formula; symmetry; case; method; remark; result
Ir1 Ti1; Cmmm, orthorhombic; -; optB86b-vdW; without LO-TO splitting; ω_max(Γ) 300 cm⁻¹
CaRu2C2; Fddd; -; HSE; -; formation energy -0.15 eV atom⁻¹
Cd2 Ni3 Si1; R-3m, rhombohedral; on the lattice of Mg2Ni3Si; HSE; -; calculated bandgap 0.00 eV
Bi1 O12 Y6; R-3, rhombohedral; -2.4% uniaxial strain along [0001]; MACE-MPA-0 (machine-learned potential); -; lowest q = 0 optical phonon frequency ν_opt (minus sign if imaginary) 108.8 cm⁻¹
Cd1 Mg1 Se1 Te1; R3m, rhombohedral; at 3 GPa; GGA-PBEsol; -; average volume per atom 28.5 Å³ per atom
Rh2Bi2SeS; P21; -; AM05; doubtful: the gap is so narrow that the bands may be inverted; directionally averaged hole effective mass (harmonic mean) 0.324 m_e
NiPtPd8Bi2; C2/m; -; r²SCAN; -; "average bond length from Pt to its 12 closest atoms 2.853 Å; average bond length from Ni to its 12 closest atoms 2.803 Å"
Ag1 Au3 Li4 Te4; C2/m, monoclinic; -; GGA-PBEsol; -; mean distance between the tellurium site and the 6 closest atoms 2.789 Å